First-principles data

crystal; space group; measured; functional; result
BiAlO3; R3m; -; DFT (r2SCAN); "ε∞ 5.31; lowest optical phonon frequency at Γ 127 1/cm; maximum zone-center phonon frequency with LO-TO splitting 694 1/cm; average frequency of the IR-active modes 143 1/cm"
Be4 Mg1 S5; P2₁; -; DFT (r2SCAN); "ε∞ 4.72; lowest optical phonon frequency at Γ 127 1/cm; maximum zone-center phonon frequency with LO-TO splitting 642 1/cm; average frequency of the IR-active modes 407 1/cm"
3R beta-CuSCN; R3m; -; DFT (r2SCAN); ε∞ 4.66
Pb1 S1; Pnma; Pb1 S1 (Fm-3m): electronic permittivity 16.8 (single crystal, 298 K, infrared reflectivity oscillator fit); DFT (r2SCAN); ε∞ 11.56
Al1 Co1 O8 V2; P2; -; DFT (r2SCAN); "ε∞ 10.01; lowest optical phonon frequency at Γ 61 1/cm; maximum zone-center phonon frequency with LO-TO splitting 810 1/cm; lowest IR-active phonon frequency 61 1/cm; Δn(0) 7.94"
Ca2 O4 Ti1; Pbca; -; DFT (r2SCAN); "ε∞ 4.56; lowest optical phonon frequency at Γ 93 1/cm; maximum zone-center phonon frequency with LO-TO splitting 813 1/cm; average frequency of the IR-active modes 140 1/cm"
scheelite-type PbWO4; I41/a; electronic permittivity 4.3 (single crystal, in the basal plane, 293 K, infrared reflectivity oscillator fit); hybrid DFT (HSE06); "ε∞ 4.25; lowest optical phonon frequency at Γ 48 1/cm; maximum zone-center phonon frequency with LO-TO splitting 943 1/cm"
F1 Li1 Mo1 O3; P2₁/m; -; hybrid DFT (HSE06); "ε∞ 3.28; lowest optical phonon frequency at Γ -75 1/cm; maximum zone-center phonon frequency with LO-TO splitting 1074 1/cm"
ferruccite (NaBF₄); Cmcm; -; hybrid DFT (HSE06); "ε∞ 1.69; lowest optical phonon frequency at Γ 46 1/cm; maximum zone-center phonon frequency with LO-TO splitting 1195 1/cm"
Ba2 F6 Zn1; Fm3̄m; -; hybrid DFT (HSE06); "ε∞ 2.40; lowest optical phonon frequency at Γ -97 1/cm; maximum zone-center phonon frequency with LO-TO splitting 473 1/cm"
Br1 O2 Ta1; Cmcm; -; DFT (r2SCAN); ε∞ 5.02
Ca3 Mg3 O12 Te2; R3; -; DFT (r2SCAN); "ε∞ 3.38; lowest optical phonon frequency at Γ 105 1/cm; maximum zone-center phonon frequency with LO-TO splitting 782 1/cm; average frequency of the IR-active modes 224 1/cm"